binary-encounter-Bethe (BEB) theory on G0W0 levels//ωB97X-D3(BJ) predicts that gaseous GaClI2 (name: chlorodiiodogallium) (remark: not checked against measurements) has a total electron-impact ionization cross section at 12 eV of 1.20 Å², a total electron-impact ionization cross section at 15 eV of 4.21 Å², a total electron-impact ionization cross section at 20 eV of 8.47 Å², a total electron-impact ionization cross section at 30 eV of 13.4 Å², a total electron-impact ionization cross section at 50 eV of 16.4 Å² and a total electron-impact ionization cross section at 70 eV of 16.5 Å².
binary-encounter-Bethe (BEB) theory on G0W0 levels//ωB97X-D3(BJ) gives gaseous BCl2(OMe) (name: dichloro(methoxy)borane) (remark: not checked against measurements) a total electron-impact ionization cross section at 12 eV of 0.0361 Å², a total electron-impact ionization cross section at 15 eV of 1.24 Å², a total electron-impact ionization cross section at 20 eV of 4.01 Å², a total electron-impact ionization cross section at 30 eV of 8.20 Å², a total electron-impact ionization cross section at 50 eV of 11.8 Å² and a total electron-impact ionization cross section at 70 eV of 12.6 Å².
binary-encounter-Bethe (BEB) theory on G0W0 levels//ωB97X-D3(BJ) predicts that gaseous GaCl2(OCH2CF3) (name: dichloro(2,2,2-trifluoroethoxo)gallium) (remark: not checked against measurements) has a total electron-impact ionization cross section at 12 eV of 0.0265 Å², a total electron-impact ionization cross section at 15 eV of 1.37 Å², a total electron-impact ionization cross section at 20 eV of 4.56 Å², a total electron-impact ionization cross section at 30 eV of 9.94 Å², a total electron-impact ionization cross section at 50 eV of 15.2 Å² and a total electron-impact ionization cross section at 70 eV of 17.0 Å².
binary-encounter-Bethe (BEB) theory on Hartree-Fock orbitals with an ωB97M-V threshold gives gaseous FeH(CO)3 (name: tricarbonylhydridoiron) (remark: not checked against measurements) a total electron-impact ionization cross section at 12 eV of 0.514 Å², a total electron-impact ionization cross section at 15 eV of 1.14 Å² and a total electron-impact ionization cross section at 20 eV of 2.60 Å².